| crystal | system | functional | remark | result |
|---|---|---|---|---|
| gaseous TaCl4(NMe2) | name: tetrachloro(dimethylamido)tantalum | ωB97M-V//ωB97X-D3(BJ) | - | N 2p share of the orbital emptied by vertical ionization 53 %; Cl 3p share of the orbital emptied by vertical ionization 21 %; H 1s share of the orbital emptied by vertical ionization 13 %; Ta 5d share of the orbital emptied by vertical ionization 7 %; C 2p share of the orbital emptied by vertical ionization 5 %; root-mean-square radius of the orbital emptied by vertical ionization 2.0 Å |
| reaction Ru(cymene)(chd)* → Ru(cyclo[CH2CHCHCHCHCH])(cymene)* + H* on Ru(10-15) | chd: 1,3-cyclohexadiene, cymene: p-cymene | RPBE//rev-vdW-DF2 | - | activation barrier from the adsorbed reactant 0.20 eV; energy of the transition state relative to the gas-phase reactant -1.85 eV |
| one cobalt atom adsorbed on the bare (001) face of β-phase Mo2N | - | r2SCAN+rVV10 | this method missed its lab check on metal adatoms; the slab's magnetism may be an artefact | adsorption energy from the free atom (negative if bound) -3.762 eV |
| gas-phase dissociation InCpMe2⁻ (rearranged) → InMe2 + Cp⁻ | - | ωB97M-V//ωB97X-D3(BJ) | not checked against measurements | dissociation energy at 0 K 1.33 eV |
| aqueous conversion of [TeF2(OH)2] (seesaw, singlet) to [TeF2(OH)2(H2O)] (square pyramidal, singlet) | water gained or lost referenced to the liquid | ωB97M-V/SMD//B3LYP-D4 with no outer waters | not checked against measurements | standard Gibbs energy change at 25 °C 9.9 kJ/mol |
| bare amorphous HfO2 | etch step *Hf + *OH + HBr(g) → *Hf-Br + H2O(g) (HBr turning OH into H2O; once the site has reacted with 1 HBr), 1.19 nm² cell | RPBE//r2SCAN+rVV10 | not checked against measurements; one patch of a glass that a learned potential made; the barrier may be largely the molecule's release from another site | activation barrier (from the adsorbed state) 1.45 eV; transition-state energy (relative to the separated reactants) 1.37 eV; reverse barrier (from the adsorbed products) 0.33 eV |
| clean W(110) surface | reaction HfCl4 → HfCl3* + Cl* at a full inhibitor layer of 1,2-ethanedithiol (bound by ethanedithiol → C2H4* + 2 S* + H2; 2.0 per nm²), less one molecule per cell,, 10 Pa gas pressure, 1.48 nm² cell | transition-state theory on optB88-vdW//r2SCAN+rVV10 | not checked against measurements; from a constrained structure, not a true saddle; the inhibitors move aside, over an unknown barrier; with estimated vibrations | Arrhenius activation energy of the reaction from the adsorbed state (250 °C) 0.27 eV; log10 of the rate constant of the reaction from the adsorbed state in s⁻¹ (250 °C) 10.5; log10 of the reverse rate constant in s⁻¹ (250 °C) 12.6; log10 of the forward rate per site in s⁻¹, ignoring the reverse reaction (250 °C) 4.1 |
| wurtzite AlN with Dy on 8.33% of the cation sites | stress-free, one quasi-random Al44Dy4N48 cell, single domain | DFT (LDA) | not checked against measurements | elastic constant C11 350 GPa; elastic constant C12 144 GPa; elastic constant C13 121 GPa; elastic constant C33 319 GPa; elastic constant C44 103 GPa |